According to PBEsol, the band of the rock of SiH3 bonded to Si (2 modes per cell) at the reacting site after the step SiH4(g) → SiH3* + H* (at an adatom and the nearest rest atom (bare Si and bare Si)) on clean Si(111)-2×2 with adatoms (1.5 nm² cell) (remark: not checked against measurements; the product may have lower forms; rough, from few k-points) has an in-plane IR intensity per cell (x + y) of 0.3 km/mol.